* F in place of one Si atom in the top plane of the Si-terminated hexagonal MoSi2(10-11) surface, F relaxes off the site: rev-vdW-DF2 (remark: this method missed its lab check on pure metals; metastable, as the impurity lies lower away from the site) substitution energy (F taken from gaseous HF minus ½ H2, Si returned to solid Si) 0.39 eV, segregation energy (from the like site 4.5 Å deep, negative if this site is favored) -2.82 eV
* Ge in place of one Al atom 2.7 Å below the Al-terminated γ-TiAl(110) surface, indices of the four-atom cell: RPBE on rescaled rev-vdW-DF2 geometries (remark: the same calculation in rev-vdW-DF2 missed its lab check on pure metals) substitution energy (Ge taken from solid Ge, Al returned to solid Al) -0.10 eV, segregation energy (from the like site 5.5 Å deep, negative if this site is favored) 0.05 eV